Calculated properties

Al2Co [I4/mmm, #139]; r²SCAN; elastic stiffness constant C13: 121.2 GPa; elastic stiffness constant C33: 223.9 GPa; elastic stiffness constant C44: 158.5 GPa; ν_VRH: 0.307
AlInN3Y [P3m1, #156]; r2SCAN+rVV10; elastic stiffness constant C13: 98.83 GPa; elastic stiffness constant C33: 410.5 GPa; elastic stiffness constant C44: 100.3 GPa; ν_VRH: 0.288; speed of sound (longitudinal, polycrystalline): 7.176 km s⁻¹; shear sound speed (polycrystalline): 3.915 km s⁻¹